Simulation summary

| compound | space group | case | functional | remark | result |
|---|---|---|---|---|---|
| 2H-AlN | - | N interstitial adjacent to a N interstitial, charge 0, atom: Al with 6 N at 1.86 to 2.31 Å, 1.9 Å from the defect | HSE06 ΔSCF on r2SCAN geometries | such values missed their lab check, which had only other elements | Al 2p binding energy shift with respect to the pristine bulk 0.22 eV |
| bare Rh(111) surface | - | O atom (bonded to 3 Rh of the surface) of reacted H2O2 (split into O (on Rh) and H2O (on Rh)), adsorbed at an areal density of 1.01/nm² | PBEsol ΔSCF on r2SCAN+rVV10 geometries | not checked against measurements; other products may be lower | O 1s core-level shift relative to O bonded to H and O in gas-phase H2O2 (adsorbate-free surface's work function added) -5.31 eV |
| ScPtP | Pnma, No. 62 | r²SCAN meta-GGA geometry, axes labelled c, a, b from longest to shortest | LAK + Boltzmann transport with a constant mean free path | the same calculation in r2SCAN missed its lab check; its Fermi surface is small, so slight doping could change this greatly | normal Hall coefficient at 295 K (low field along a, negative for n-type conduction) 59.4 ×10⁻¹⁰ m³/C; ordinary low-field Hall coefficient RH for B ∥ b at 295 K (negative for electrons) 38.8 ×10⁻¹⁰ m³/C; initial slope dρ_H/dB of the ordinary Hall resistivity at 295 K for B ∥ c (negative if electron-like) -40.3 ×10⁻¹⁰ m³/C; low-field ordinary Hall constant at 295 K, averaged over field directions (positive if hole-like) 19.3 ×10⁻¹⁰ m³/C |
| the aqueous cleavage of the Ga-As bond of Ga(OH)2(H2O)-AsH2 (a cluster model of GaAs) by water (helped by NH3) | - | 3 further explicit waters, etchant at 1 mol/L, hydrolysis | B3LYP-D4/C-PCM | this method missed its lab check; the metal has fewer neighbors than in many solids, so may react far more easily than its film; the metal may hold too few waters; ωB97M-V's barriers on metals are below measured ones | Gibbs energy change at 25 °C on going from the structure at the foot of the ωB97M-V barrier to the one at its top 79.7 kJ/mol |
| amorphous indium gallium zinc oxide with an atomic ratio of In:Ga:Zn = 2:3:1 | - | O atom (neighbours Ga at 1.88 Å (which has 4 O), Zn at 1.95 Å (4 O), Zn at 2.07 Å (4 O), Zn at 2.26 Å (5 O); H at 2.26 Å; 2.26 Å from the defect) at interstitial H (charge 0; as H on metal; nearest metals Zn at 1.8 Å, Ga at 2.6 Å, Ga at 2.7 Å, Ga at 2.9 Å and Zn at 3.1 Å) | LAK on r2SCAN geometries | a learned potential made the glass; this form is never the stable one in HSE06 | s-orbital spin population in the atom's PAW sphere 0.007 electrons; p-orbital spin population in the atom's PAW sphere 0.134 electrons |
| gaseous ScCl2(NEtMe) | - | name: dichloro(ethylmethylamido)scandium | ωB97X-D3(BJ) | - | zero-point vibrational energy 3.083 eV |
| BAs | F-43m, No. 216 | sulfur on an arsenic site at a coherent twin boundary (CTB) on (111), rotation twin, charge state +1, relative to the same bulk site on the lower-energy side of the polar boundary | PBEsol on rescaled r2SCAN geometries (VASP) | not checked against measurements; uncertain by about 0.005 eV from the potential step across the fault | E_seg (hexagonal stacking, 1.1 Å from the fault midplane toward the cation face) 0.054 eV; segregation energy E_seg (negative if favorable) in locally cubic stacking, 1.7 Å from the fault center on the anion-face side 0.001 eV; segregation energy E_seg (negative if favorable) in locally cubic stacking, 4.5 Å from the fault center on the anion-face side -0.003 eV |
| CuAu-ordered GaAlAs2 | - | Ar interstitial, ordered alloy | r²SCAN | - | nearest-neighbour distance dNN of Ar (neighbour: Al), charge 0 2.55 Å |
| Ru(CH2C(CH)CH2) on the Ru(0001) surface | - | - | rev-vdW-DF2 | this method missed its lab check | E_f [reference phases: Ru(s), CH4(g), H2(g)] 3.97 eV |
| cubic Y2O3 | - | O-site F adjacent to the Y vacancy, charge -2, on the Y site with 6 O at 2.28 Å, atom: Y with 5 O at 2.12 to 2.36 Å and 1 F at 2.40 Å, 2.4 Å from the defect | r²SCAN | - | ground-state partial charge on yttrium from Bader analysis 2.19 e; defect-induced change in the Bader charge on yttrium -0.01 e |
| interstitial H near the interface of amorphous HfO2 on amorphous InGaZn4O7 | - | 5.8 Å into the amorphous HfO2 from interface 2, bonded to 1 O at charge +1, bonded to 2 Hf at charge -1, Fermi level at the VBM of amorphous InGaZn4O7, against H2 molecules | HSE | one site in one model; its depth differs with its charge; not checked against measurements | defect formation energy in charge state +1 -3.51 eV |
| hydroxylated α-Al2O3(0001), with 15.3 bridging OH per nm² | - | reaction O-H* + O-WCl4* → (O)2WCl3* + HCl (later ligand exchange; following O-H* + WCl5 → O-WCl4* + HCl; the grafted W is bonded to one O of the surface), 1.37 nm² cell | transition-state theory on RPBE//r2SCAN+rVV10 | r2SCAN+rVV10 missed its lab check on barriers | log10(k/s⁻¹) at 100 °C 0.1; log10(k/s⁻¹) at 200 °C 2.8; log10(k/s⁻¹) at 300 °C 4.5; log10(k/s⁻¹) at 400 °C 5.7 |